First-principles data

rev-vdW-DF2//r²SCAN+rVV10 run on (2×1) Si0.5Ge0.5(100) with one fluorine atom chemisorbed on each atom of the surface dimers, etch step (*Si)GeF3 + HF(g) → *SiH + GeF4(g) (HF breaking the last Ge-Si back bond; once the site has reacted with 2 F2), at the Ge that starts bonded to F at 1.70, F at 1.76, F at 1.76, F at 2.27 and Si at 2.37 Å, whose 2.37 Å bond breaks, 1.22 nm² cell (remark: not checked against measurements; may include the relief of strain in an etched pit; one random arrangement of the alloy; other bonds change too) finished: ΣE(isolated products) − ΣE(isolated reactants) = 0.22 eV, final-state energy relative to the separated reactants (products still adsorbed) = -0.19 eV, E_des of the gaseous product = 0.41 eV
r²SCAN with semicore states run on In-Ga-Zn oxide (amorphous, 10:1:1 metal atomic ratio), In atom (bonded to 5 O at 2.04 to 2.19 Å), defect-free, quenched sample 7 (remark: such values missed their lab check, which had only other elements; a learned potential made the glass) finished: ¹¹⁵In quadrupolar coupling constant C_Q = 314 MHz